HSE06 predicts that Tc on Sn's site in rutile SnO2 (P42/mnm) (charge +1, spin 1, about C2h symmetry, nucleus: Sn with 6 O at 2.05 to 2.13 Å, 3.74 Å from the atom with the most spin, mean of 2 alike) has a net spin on the atom (in its Voronoi cell) of 0.003 electrons, a net s spin on the atom (in its PAW sphere) of 0.002 electrons, a net p spin on the atom (in its PAW sphere) of 0.002 electrons and a net d spin on the atom (in its PAW sphere) of 0.001 electrons.

rev-vdW-DF2//r2SCAN+rVV10 gives the etch step H2O2(g) → H2O (near the surface, with no covalent bond to it) + O (on the site's neighbour Si and a further Si), with the surface's Si-Si parted (the first reaction of H2O2 near the Si-Si back bond of (*Si)2(*SiH)SiH; biaxially strained by -2%) on (2×1) Si(100) with one hydrogen atom chemisorbed on each atom of the surface dimers (1.14 nm² supercell) (remark: r2SCAN+rVV10 missed its lab check on barriers; another bond may react more easily) an activation barrier (from the adsorbed state) of 0.59 eV, a transition-state energy (relative to the separated reactants) of 0.34 eV and an overall barrier (largest rise from any state to a later one) of 0.59 eV.

HSE06 gives an O vacancy with added H near the interface of amorphous SiO2 on β-Ga2O3(-201) (1.0 Å into the β-Ga2O3 from interface 1) (remark: one site in one model; a nearby site is lower; a lower state of another sort isn't counted; the passivant doesn't stay bonded at the defect; includes a wider rearrangement of the stack; its depth differs with its charge; not checked against measurements) a binding energy (positive if bound) relative to a free H atom (Fermi level at the VBM of β-Ga2O3) of 6.55 eV and a binding energy (positive if bound) relative to a free H atom (Fermi level at mid-gap of β-Ga2O3) of 4.46 eV.

HSE06 gives Sc on Hf's site next to Zr on Hf's site in HfO2 (Pca21) (charge 0, spin 1/2, about C1 symmetry, nucleus: O with 3 Hf at 2.04 to 2.16 Å, 2.74 Å from the atom with the most spin) (remark: the electron may be partly the host's own) a principal ¹⁷O hyperfine value (smallest in size) of -0.35 MHz, a principal ¹⁷O hyperfine value (middle in size) of -0.45 MHz, a principal ¹⁷O hyperfine value (largest in size) of -14.9 MHz and a core-polarization part of the isotropic ¹⁷O hyperfine coupling of 3.82 MHz.

r2SCAN predicts that the Mg(Si)–Li(i) center in alpha-quartz SiO2 (spin magnetic moments of 1 and 2 μB in charge states +2 and +1, respectively, metastable in charge state +1) (remark: it has rearranged away from the named sites; the same atoms are lower as another defect; a lower electronic state was found; one charge would lose its carrier to a band; such energies were too low in their lab check) has a vertical emission energy if radiative (electron capture at charge +2) of 2.68 eV and a vertical photoionization energy (hole release from charge +2) of 3.93 eV.

LAK ΔSCF on r2SCAN geometries gives the O atom (of those within 4 Å) whose 1s level changes most at an O vacancy holding one H (charge -1; with two electrons trapped on metals) in a-InGaZnO4 model prepared by cooling at 270 K/ps (remark: not checked against measurements; a learned potential made the glass; without the cell's charged background, about 0.2 eV higher per unit of positive charge; most sites may ionize in a larger cell; some sites aren't minima in HSE06; some sites include a lasting rearrangement of the glass; most sites are probably less stable than at charge +1) a core-level O 1s binding-energy shift (relative to its element's mean in the defect-free film, mean over 26 sites) of -0.30 eV, a core-level O 1s binding-energy shift (relative to its element's mean in the defect-free film, lowest of 26 sites) of -1.54 eV, a core-level O 1s binding-energy shift (relative to its element's mean in the defect-free film, highest of 26 sites) of 0.78 eV, a core-level O 1s binding-energy shift (relative to its element's mean in the defect-free film, mean over the 3 sites where it's bonded to 1 Ga and 2 Zn) of -0.02 eV and a core-level O 1s binding-energy shift (relative to its element's mean in the defect-free film, mean over the 4 sites where it's bonded to 1 In and 2 Ga) of -0.03 eV.

r2SCAN+rVV10 predicts that a H adatom on bare TiC(100) (remark: this method missed its lab check on barriers) has a hopping diffusion barrier in the easiest direction of 1.073 eV.

harmonic transition-state theory on optB88-vdW//rev-vdW-DF2 gives the reaction Ru(acac)2(CO)2* + H* → Ru(acac)(CO)2* + Hacac* on Ru(0001) (Hacac: acetylacetone (enol), acac: acetylacetonate) (remark: the same calculation in rev-vdW-DF2 missed its lab check on barriers; a lower path, on which other bonds change too, may exist; an H atom lies under the surface at this top, so a lower path may exist; only an estimate, as no saddle converged) a log10 of the forward rate constant in s⁻¹ (200 °C, per site at unit coverages) of 2.5, a log10 of the forward rate constant in s⁻¹ (300 °C, per site at unit coverages) of 4.6 and a log10 of the forward rate constant in s⁻¹ (400 °C, per site at unit coverages) of 6.1.

PBEsol ΔSCF on r2SCAN geometries gives the Cl(O)–Mg(Zr) center in baddeleyite (ZrO2) (charge -1, on the O site with 3 Zr at 2.05 to 2.16 Å, atom: Mg with 5 O at 1.95 to 2.24 Å and 1 Cl at 2.32 Å, part of the defect) (remark: such values missed their lab check, which had only other elements; the frozen core may make Mg's shifts 10 to 20% too large) a core-level Mg 2p binding-energy shift (relative to Mg on Zr's site at charge -2) of -0.09 eV.

harmonic transition-state theory on r2SCAN+rVV10//rev-vdW-DF2 predicts that the reaction MoHCp(CO)3* → MoH(cyclo[CCHCHCHCH])(CO)3* + H* on Mo(110) precovered with 11.4 O per nm² (1.75 nm² cell) (remark: the same calculation in rev-vdW-DF2 missed its lab check on clean surfaces' barriers; the layer has a lower arrangement that the search missed; the barrier may be far too high, as the path may not begin at the reactant's lowest pose; may be too fast, as any rise to the separated fragments isn't counted) has a log10 of the reaction probability per collision from the gas (300 °C, if the layer doesn't block it) of 0.0.

LDA on r2SCAN+rVV10 geometries gives a shorted Hf0.5Zr0.5O2 FeCAP (Pca21 phase, (001) orientation) with RuAl(110) on both sides (8 cation planes thick, ordered alloy, CsCl-type RuAl strained to the film, abrupt single-domain model, polarization referenced to cubic fluorite, 1/2 N added per outermost cation at the top interface, P pointing toward the top interface) (remark: not checked against measurements; includes any change in the interface's reconstruction) an energy change from the stoichiometric interface (relative to N2 at 0 K, uncorrected) of -1.75 eV per N added.

G0W0@ωB97X-D3(BJ)//ωB97X-D3(BJ) gives gaseous ReCl4 (name: rhenium tetrachloride) (remark: not checked against measurements) a binding energy of occupied level 13 (counted from the highest, with levels of like energy grouped) of 14.5 eV, a binding energy of occupied level 14 (counted from the highest, with levels of like energy grouped) of 14.6 eV, a binding energy of occupied level 15 (counted from the highest, with levels of like energy grouped) of 14.8 eV, a binding energy of occupied level 16 (counted from the highest, with levels of like energy grouped) of 15.2 eV, a binding energy of occupied level 17 (counted from the highest, with levels of like energy grouped) of 25.3 eV and a binding energy of occupied level 18 (counted from the highest, with levels of like energy grouped) of 25.8 eV.